First-principles data

Task: estimate the EV93 result for a F-on-Si substitution (F_Si) (site 1 of 2) in β-iron disilicide (site fraction 1/16).
Answer: net spin moment of the cell 1.005 μB and largest spin moment on one atom 0.470 μB

Task: estimate the evGW0@PBEsol result for SrIn2O4 (strontium indium oxide) (P2_1/m).
Answer: median energy of the optical transitions 9.821 eV

Q: What does PET-OMat-S (machine-learned potential) give for the (1 0 0) surface of Hf2Ni2Zn3 (C2/m) (thickness t = 4.1 Å)?
A: The surface energy is 1.76 J/m2.

Q: What does LDA give for a neutral N-site vacancy (V_N) (site 1 of 3) in CN6Ti7 (C2/m) (42-atom host supercell)?
A: The density of states within about 0.4 eV of the Fermi level is 0.399 states/eV per atom.

Q: What does PBEsol give for CaGe3V (P6_3/mmc)?
A: The density of states within about 0.2 eV of the Fermi level is 0.395 states/eV per atom.

Q: What does LDA give for rhombohedral molybdenum diboride?
A: The density of states within about 0.4 eV of the Fermi level is 0.293 states/eV per atom.

Task: estimate the TM result for the (1 1 0) surface of InPdPtY (F-43m) (thickness t = 4.7 Å).
Answer: calculated band gap 0.00 eV

Q: What does HSE06 give for a Zr-on-Sc substitution (Zr_Sc) (site 2 of 2) in In3MgSc4 (Pmma) (site fraction 1/16)?
A: The density of states within about 0.4 eV of the Fermi level is 0.527 states/eV per atom.

Q: What does PBEsol give for the (1 0 0) surface of Bi4SbY5 (Immm) (thickness t = 6.6 Å)?
A: The surface energy is 1.14 J/m2.

Task: estimate the rVV10 result for ZrSn2S5Se (Cm) (remark: doubtful: the gap is so narrow that the bands may be inverted).
Answer: mean electron mass 0.69 m_e

Task: estimate the optPBE-vdW result for Al4FeLa (Pmma).
Answer: calculated band gap 0.00 eV

Q: What does PBEsol give for a neutral Sc antisite on the Mg site (Sc_Mg) in MgNi4Sc (F-43m) (24-atom host supercell)?
A: The density of states within about 0.4 eV of the Fermi level is 0.817 states/eV per atom.